First-principles data

## FeNiB2 (space group P21/m), (010) surface, 7.5 Å film
PBEsol results
density of electronic states g(E) within roughly 0.2 eV on either side of the Fermi level: 0.514 states/eV per atom
spin polarisation near the Fermi level: -7.57 %
largest atomic spin magnetic moment: 1.157 μB

## hexagonal P1 Sb2 Sc6 (space group P-62m, hexagonal), neutral Vac_{Sb}, calculated in a cell of 27 atoms
r²SCAN results
remark: doubtful: the average over energy may be far from the value at the Fermi level itself, and can even change the other way
density of electronic states g(E) within roughly 0.4 eV on either side of the Fermi level: 1.044 states/eV per atom

## hexagonal Bi2 Ge3 O9 (space group P6_3/m, hexagonal)
HSE06+D3(BJ) results
calculated maximum gap around the Fermi energy: 4.600 eV
calculated energy separation between the highest filled and lowest empty states: 4.600 eV

## cubic Ca1 Pt1 Si1 (space group P2_13, cubic), (001) facet, 6.3 Å slab
HSEsol results
calculated band gap: 0.00 eV